Simulation summary

* monoclinic B1 H1 O3 Sr1 (P2<sub>1</sub>/c, no. 14): DFT-r2SCAN m<sub>e</sub>* (3° from [10−1]) 0.45 mₑ, electron effective mass at 24° from the normal to the bc plane 0.55 mₑ, effective mass of electrons along the crystallographic b axis 0.56 mₑ
* BaHoCuTe3 (Cmcm): r2SCAN+rVV10 electron effective mass along a 0.27 mₑ, effective mass of electrons along the crystallographic b axis 0.77 mₑ, electron effective mass along c 0.80 mₑ
* C9H8N4O2S (P-1): r2SCAN+rVV10 m<sub>e</sub>* (6° from [110]) 3.8 mₑ, m<sub>e</sub>* (12° from [1−10]) 6.7 mₑ
* monoclinic La1 Se6 Y3 (P2<sub>1</sub>/m, no. 11): r2SCAN+rVV10 effective mass of electrons along the crystallographic b axis 0.43 mₑ, electron effective mass at 18° from the normal to the ab plane 0.91 mₑ, electron effective mass in a direction tilted 18 degrees from the a axis 1.6 mₑ